Formula  Symmetry  Functional  Isotropic aggregate VS [km/s]  Debye temperature ΘD from the average sound velocity [K]
Co2Al3Ga  Pn-3m  PET-OMat-S (machine-learned potential)  2.901  392.2